DFT (LDA) run on BeLiVO4 (I-4, no. 82) finished: formation energy = -2.71 eV/atom
DFT (r2SCAN) run on Al3PAsSb (C2221, no. 20) finished: formation energy = -0.51 eV/atom
r2SCAN+D3(BJ)-ATM run on KLuRuH6 (F-43m, no. 216) finished: formation energy = -0.47 eV/atom
r2SCAN+rVV10 run on CoPt2Sn (P4/mmm, no. 123) (remark: not the ground state) finished: formation energy = -0.27 eV/atom
r2SCAN+SOC run on Y2Rh2Sb (Immm, no. 71) finished: formation energy = -0.99 eV/atom
DFT-PBEsol run on ScNi4Au (F-43m) finished: formation energy = -0.42 eV/atom
AM05 run on Ta2MoN3 (R32, no. 155) finished: formation energy = -0.98 eV/atom
hybrid DFT (HSE06) run on Ta2CSi (Pmn21, no. 31) finished: formation energy = -0.45 eV/atom
r2SCAN+rVV10 run on RhCo5 (P4/mmm, no. 123) finished: formation energy = 0.01 eV/atom
r2SCAN+D4 run on potassium silicide (KSi) (P3m1, no. 156) finished: formation energy = 0.06 eV/atom
hybrid DFT (HSE06) run on Ge2AlTaO6 (R-3m, no. 166) finished: formation energy = -2.05 eV/atom
hybrid DFT (HSE06) run on ZrNbSb (I4/mmm) finished: formation energy = -0.69 eV/atom
AM05 run on BaAuSn3 (I4mm, no. 107) finished: formation energy = -0.56 eV/atom
DFT-PBEsol run on In4P2AsSb (P3m1, no. 156) finished: formation energy = -0.13 eV/atom
BEEF-vdW run on Cu2CdSnSeSTe2 (Cm) finished: formation energy = -0.29 eV/atom
DFT-PBEsol run on Sr2CuO2F2 (I4/mmm, no. 139) finished: formation energy = -2.66 eV/atom